DFT results

Formula; System; Functional; Remark; Standard Gibbs energy difference (products − reactants) at 25 °C [kJ mol⁻¹]
aqueous conversion of [MoCl2(OH)3(H2O)]⁻ (distorted octahedral, triplet) to [MoCl2(OH)3]⁻ (trigonal bipyramidal, triplet); balanced with H2O(l); r2SCAN-D4/SMD//B3LYP-D4 with no outer waters; not checked against measurements; -9.6
aqueous conversion of [NiF3(OH)(H2O)2]²⁻ (distorted octahedral, triplet) to [NiF3(OH)(H2O)]²⁻ (square pyramidal, triplet); balanced with H2O(l); LC-ωPBE-D3(BJ)/SMD//B3LYP-D4 with no outer waters; "not checked against measurements; a species may have a lower form"; -7.4
aqueous conversion of [Bi(NH3)2(H2O)6]³⁺ (dodecahedral, singlet) to [Bi(NH3)2(H2O)4]³⁺ (pentagonal pyramidal, singlet); balanced with H2O(l); PBE0-D3(BJ)/SMD//B3LYP-D4 with no outer waters; not checked against measurements; 3.7
aqueous conversion of [MoO2(C3H3O4)(OH)(H2O)] (distorted octahedral, singlet, ligand bound by 2 carboxyl O, protonated at carboxyl O) to [MoO2(C3H3O4)(OH)(H2O)2] (octahedral, singlet, ligand bound by 1 carboxyl O, protonated at carboxyl O); "balanced by liquid water; ligand, in any protonation state: malonate"; ωB97M-V/SMD//B3LYP-D4 with no outer waters; not checked against measurements; 3.3
aqueous conversion of [CoF3(H2O)3]⁻ (octahedral, quartet) to [CoF3(H2O)2]⁻ (trigonal bipyramidal, quartet); balanced with H2O(l); ωB97M-V/SMD//B3LYP-D4 with 12 explicit outer waters and a learned potential's vibrations; "not checked against measurements; unsure by about 10 kJ/mol"; 35.0
the aqueous conversion of [CaCl(OH)(H2O)5] (distorted pentagonal bipyramidal, singlet) to [CaCl(OH)(H2O)4] (octahedral, singlet); balanced by liquid water; ωB97M-V/SMD//B3LYP-D4 with no outer waters; not checked against measurements; -12.1
aqueous conversion of [Zn(NH3)(OH)(H2O)3]⁺ (trigonal bipyramidal, singlet) to [Zn(NH3)(OH)(H2O)2]⁺ (tetrahedral, singlet); balanced with H2O(l); ωB97M-V/SMD//B3LYP-D4 with no outer waters; not checked against measurements; -1.2
conversion of singlet distorted octahedral [TiBr(OH)3(H2O)2] to singlet trigonal bipyramidal [TiBr(OH)3(H2O)] in aqueous solution; balanced with H2O(l); r2SCAN-D4/SMD//B3LYP-D4 with no outer waters; not checked against measurements; 9.8
aqueous conversion of [TaO(C2H4NO2)2(OH)(H2O)] (distorted pentagonal bipyramidal, singlet, ligand bound by 2 amine N and 2 carboxyl O) to [TaO(C2H4NO2)2(OH)] (octahedral, singlet, ligand bound by 2 amine N and 2 carboxyl O); "balanced by liquid water; ligand, in any protonation state: glycinate"; ωB97M-V/SMD//B3LYP-D4 with no outer waters; not checked against measurements; 13.4
aqueous conversion of [WO2(C2H4NO2)(OH)(H2O)] (distorted octahedral, singlet, ligand bound by 1 amine N and 1 carboxyl O) to [WO2(C2H5NO2)(OH)2(H2O)] (octahedral, singlet, ligand bound by 1 carboxyl O, protonated at amine N); "balanced by liquid water; ligand, in any protonation state: glycinate"; ωB97M-V/SMD//B3LYP-D4 with no outer waters; not checked against measurements; 3.2
aqueous conversion of [Cu(C2H8N2)(OH)(H2O)2]⁺ (square pyramidal, doublet, ligand bound by 2 amine N) to [Cu(C2H8N2)(OH)(H2O)]⁺ (square planar, doublet, ligand bound by 2 amine N); "balanced by liquid water; ligand, in any protonation state: ethylenediamine"; r2SCAN-D4/SMD//B3LYP-D4 with no outer waters; not checked against measurements; 0.9
the aqueous conversion of [MoO(OH)5]²⁻ (distorted octahedral, doublet) to [MoO2(OH)3]²⁻ (trigonal bipyramidal, doublet); balanced by liquid water; ωB97M-V/SMD//B3LYP-D4 with no outer waters; not checked against measurements; -10.0